Simulation summary

Q: What does r2SCAN+U give for Sr2Mn(BO3)2 (C2/m) (at 600 K)?
A: The lattice thermal conductivity (kL) is 1.7 W/m·K, the isotopically pure κph is 1.7 W/m·K, the κL at 100 nm grain size is 1.6 W/m·K, the lattice thermal diffusivity is 0.55 mm²/s, the constant-volume heat capacity is 3.06 MJ/(m³ K) and the mode-heat-capacity-weighted average anharmonic linewidth as a percentage of frequency is 6.0.

Q: What does r2SCAN+rVV10 give for Y4SnTe4 (C2/m)?
A: The per-axis rms displacement of Y atoms from equilibrium at 0 K is 0.041 Å, the per-axis rms displacement of Sn atoms from equilibrium at 0 K is 0.037 Å and the per-axis rms displacement of Te atoms from equilibrium at 0 K is 0.039 Å.

Q: What does DFT (r2SCAN) give for CuAu-ordered GaAs0.5P0.5?
A: The per-axis rms displacement of Ga atoms from equilibrium at 298 K is 0.087 Å, the per-axis rms displacement of As atoms from equilibrium at 298 K is 0.081 Å and the per-axis rms displacement of P atoms from equilibrium at 298 K is 0.081 Å.

Q: What does HSE06 + SOC give for valence-band holes in Ga4GeSb2Se (I-42m, #121)?
A: The Seebeck coefficient (1e+18 cm⁻³ doping, 300 K) is 384 μV/K, the Seebeck coefficient (1e+19 cm⁻³ doping, 300 K) is 214 μV/K, the Seebeck coefficient (1e+20 cm⁻³ doping, 300 K) is 89 μV/K and the Seebeck coefficient (1e+21 cm⁻³ doping, 300 K) is 35 μV/K.

Task: estimate the r2SCAN + SOC result for electrons in In2GaAs3 (I-4m2) (remark: The undoped crystal's own electrons and holes change the coefficient by 10 μV/K or more up to 10¹⁸ per cm³ at 600 K and up to 10¹⁸ at 900 K, and the second set's often at heavier doping and lower temperature too. Those values hang on the gap, and on giving electrons and holes the same relaxation time. r2SCAN usually makes a gap too narrow. HSE06 gives these bands a gap of 0.49 eV).
Answer: Seebeck coefficient (1e+18 cm⁻³ doping, 300 K) -81 μV/K and Seebeck coefficient (1e+19 cm⁻³ doping, 300 K) -32 μV/K

Task: estimate the r2SCAN + SOC result for electrons in Ba4BiInO8 (Cmmm).
Answer: Seebeck coefficient (1e+18 cm⁻³ doping, 300 K) -424 μV/K, Seebeck coefficient (1e+19 cm⁻³ doping, 300 K) -232 μV/K, Seebeck coefficient (1e+20 cm⁻³ doping, 300 K) -80 μV/K and Seebeck coefficient (1e+21 cm⁻³ doping, 300 K) -29 μV/K

Task: estimate the DFT (r2SCAN) result for CuAu-ordered AlCuS2 (at 600 K).
Answer: lattice thermal conductivity (kL) 4.7 W/m·K, isotopically pure κph 4.7 W/m·K, κL at 100 nm grain size 2.7 W/m·K, lattice thermal diffusivity 2.1 mm²/s, constant-volume heat capacity 2.18 MJ/(m³ K) and mode-heat-capacity-weighted average anharmonic linewidth as a percentage of frequency 5.9

Task: estimate the r2SCAN + SOC result for electron carriers in Na3H5Se4O16 (P-1, #2).
Answer: Seebeck coefficient (1e+18 cm⁻³ doping, 900 K) -580 μV/K, Seebeck coefficient (1e+19 cm⁻³ doping, 900 K) -383 μV/K, Seebeck coefficient (1e+20 cm⁻³ doping, 900 K) -195 μV/K and Seebeck coefficient (1e+21 cm⁻³ doping, 900 K) -53 μV/K